argutite (GeO₂), ε_biax = +2% in the (001) plane
functional: PET-OMat-S (machine-learned potential)
strain-induced change in total energy: 6.692 meV atom⁻¹
average in-plane normal stress (+ tensile, − compressive): 5.157 GPa

HfSiC₂ in No. 156, [11̄00], [0001] shear strain component = +1.5%
functional: PBE
strain-induced change in total energy: 0.157 meV atom⁻¹
σ_shear: 0.263 GPa

SiGe in No. 166, ε_biax = +1.5% in the (0001) plane
functional: PBEsol
strain-induced change in total energy: 5.640 meV atom⁻¹
average in-plane normal stress (+ tensile, − compressive): 2.745 GPa

Y₂Sc₂InN₅ in No. 139, ε_biax = +1% in the (001) plane
functional: SevenNet-l3i5 (machine-learned potential)
strain-induced change in total energy: 2.626 meV atom⁻¹
average in-plane normal stress (+ tensile, − compressive): 3.101 GPa

rocksalt BaS, uniaxial strain ε = +1% along [001]
functional: PBE
strain-induced change in total energy: 0.835 meV atom⁻¹
uniaxial stress (tension positive): 0.808 GPa

SnSe₂, sheet, +2.4% in-plane biaxial strain
functional: SevenNet-0+D3(BJ) (machine-learned potential)
strain-induced change in total energy: 8.405 meV atom⁻¹
mean in-plane 2D stress (positive = tensile): 1.261 N/m

P-Cu₂WS₄, ε_biax = +3% in the (001) plane
functional: rev-vdW-DF2
strain-induced change in total energy: 13.76 meV atom⁻¹
average in-plane normal stress (+ tensile, − compressive): 3.132 GPa

TiSiN in I41md, +0.8% biaxial strain in the (001) plane
functional: MACE-MPA-0 (machine-learned potential)
strain-induced change in total energy: 0.796 meV atom⁻¹
average in-plane normal stress (+ tensile, − compressive): 1.357 GPa

α-LiAlO₂ in No. 166, ε = +1% along [0001], all other strain components zero
functional: rigid-ion Morse (force field)
strain-induced change in total energy: 0.665 meV atom⁻¹
uniaxial stress (tension positive): 2.653 GPa

Li₂TaNbO₆ in No. 146, under biaxial strain of +1.5% in the (0001) plane, other dimensions fixed
functional: SevenNet-l3i5 (machine-learned potential)
strain-induced change in total energy: 4.839 meV atom⁻¹
average in-plane normal stress (+ tensile, − compressive): 4.333 GPa

TaWCo₆ in No. 187, uniaxial strain ε = -3% along [0001]
functional: EAM (force field)
strain-induced change in total energy: 9.685 meV atom⁻¹
uniaxial stress (tension positive): -8.410 GPa

AlIn₂Ga₃N₆ in No. 8, uniaxial strain ε = +1% along [100]
functional: PET-OMAD-S (machine-learned potential)
strain-induced change in total energy: 0.830 meV atom⁻¹
uniaxial stress (tension positive): 2.127 GPa

alpha-PbO in No. 129, under biaxial strain of +2.25% in the (001) plane, other dimensions fixed
functional: LDA
strain-induced change in total energy: 9.269 meV atom⁻¹
average in-plane normal stress (+ tensile, − compressive): 3.300 GPa

antiperovskite Sc₃InN, ε_biax = +1% in the (001) plane
functional: PET-OMat-S (machine-learned potential)
strain-induced change in total energy: 2.503 meV atom⁻¹
average in-plane normal stress (+ tensile, − compressive): 2.214 GPa

HfV₃O₈ in No. 47, ε_biax = +3% in the (001) plane
functional: MACE-MPA-0 (machine-learned potential)
strain-induced change in total energy: 28.74 meV atom⁻¹
average in-plane normal stress (+ tensile, − compressive): 13.22 GPa

Fe5Co2PdNi2 in P4/mmm, -1.5% uniaxial strain along [001]
functional: PBE
remark: doubtful
strain-induced change in total energy: 1.013 meV atom⁻¹